First-principles data

formula & method & remark & work of separation [J m⁻²] \\
\hline
Pm-3m ScPt3(100) on Fm-3m RbF(100), fit 2 & r2SCAN+rVV10 & this method failed a lab check: work of separation & 0.518 \\